compound & space group & case & method & energy relative to the unstrained structure [meV/atom] & avg. in-plane stress (+ = tension) [GPa] \\
\hline
Be$_2$Sn$_2$PAs$_3$ & C2 & under biaxial strain of +3% in the (001) plane, other dimensions fixed & rMS-RPBEl & 18.05 & 4.221 \\
MgZnO$_2$ & R3m & (10$\bar{1}$0) plane strained biaxially by +1.2% & MS-B86bl & 2.318 & 2.243 \\